DFT results

hybrid DFT (HSE06) run on V5Sb4 in I4/m (remark: doubtful: it includes the strain energy of another functional's geometry) finished: formation energy = -0.2 eV/atom
DFT-PBEsol run on orthorhombic SnSi₃Ge₄C₈ in No. 42 finished: formation energy = 0.2 eV/atom
DFT-PBEsol run on rhombohedral InAl₃P₂As₂ in No. 160 finished: formation energy = -0.4 eV/atom
r²SCAN+D3(BJ) run on hexagonal Ga₄TeSe₃ in No. 186 finished: formation energy = -0.6 eV/atom
WC run on cubic Ti₄FeRu₃Al₈ in No. 215 (remark: doubtful: it includes the strain energy of another functional's geometry) finished: formation energy = -0.5 eV/atom
DFT (LDA) run on monoclinic HgMg₂Zn₂SeTe₄ in No. 8 (remark: doubtful: it includes the strain energy of another functional's geometry) finished: formation energy = -0.5 eV/atom
PET-OMat-S (machine-learned potential) run on Ni3Al2AgCu9 in Cm finished: formation energy = 0.0 eV/atom
DFT-PBEsol run on monoclinic Ba₅Mg₄In₄ in No. 12 (remark: doubtful: it relaxed to a cell whose proportions differ from the given one's by over 8%) finished: formation energy = -0.3 eV/atom
hybrid DFT (HSE06) run on hexagonal TiRuP in No. 189 (remark: doubtful: it includes the strain energy of another functional's geometry) finished: formation energy = -1.2 eV/atom
PET-OMAD-S (machine-learned potential) run on tetragonal ZrIrPtZn in No. 119 finished: formation energy = -0.8 eV/atom
optB88-vdW run on Hf2Nb3C2N3 in C2/m (remark: doubtful: it includes the strain energy of another functional's geometry) finished: formation energy = -1.3 eV/atom
PET-OMat-S (machine-learned potential) run on trigonal Nb₄Al₂CN in No. 164 finished: formation energy = -0.6 eV/atom